First-principles data

monoclinic ordered Mg0.5Zn0.5Pb2Sn2Te5 (#6) by WC (remark: doubtful: it includes the strain energy of another functional's geometry) -> energy of mixing from MgPb2Sn2Te5 and ZnPb2Sn2Te5 in the R3m structure 11.19 meV/atom